Within DFT (LDA), In2GaAsSb2 [P-4m2] (at 6 GPa) is found to have a computed band gap of 0.00 eV. Within PBEsol+DMFT, MgO4Ti2 spinel [#227] (+1% strain applied along the [001] axis) is found to have a largest lasting moment of a d shell in the paramagnet of 0.394 μB, a largest instantaneous moment of a d shell of 1.346 μB and a mass enhancement of the quasiparticles of 1.742. Within DFT-r2SCAN, CdSnSb2 (cadmium tin antimonide) [#122] (biaxial ε∥ = +1.2%, (100) plane) is found to have a lattice constant c of 13.13 Å, a density of 5.577 g/cm³, a mean distance to the nearest neighbour of 2.839 Å, a shortest distance from Cd to its first shell of neighbours of 2.837 Å, a longest distance from Cd to its first shell of neighbours of 2.837 Å and a strain normal to the (100) plane of -1.379 %. Within sX-LDA, the Cd-Cu compound CdCu [#187] (at the lattice parameters of AuCu) is found to have a density of states within about 0.2 eV of the Fermi level of 0.263 states/eV per atom and a mean Fermi velocity of 13.86 10⁵ m/s. Ti4TaCu3 [P4/mmm] was studied in PBEsol+DMFT, where its largest lasting moment of a d shell in the paramagnet equals 0.365 μB, its largest instantaneous moment of a d shell equals 1.702 μB and its mass enhancement of the quasiparticles equals 1.264. SrNbO3 (strontium niobium oxide) [#127] was studied in DFT-HSE06 (remark: doubtful: it includes the strain energy of another functional's geometry), where its formation energy equals -2.88 eV per atom. Within DFT-PBEsol, YCo2B2 [Fddd] is found to have a density of states within about 0.2 eV of the Fermi level of 0.461 states/eV per atom, a shear modulus (Hill average) of 59.50 GPa, a Young's modulus (Hill average) of 161.5 GPa, a Poisson's ratio (Hill average) of 0.357, a longitudinal speed of sound in a polycrystal of 6.422 km/s and a transverse speed of sound in a polycrystal of 3.029 km/s. Within LDA+SOC, Li3NbS3Te [#160] (biaxial ε∥ = +2%, (0001) plane) is found to have a computed band gap of 2.01 eV.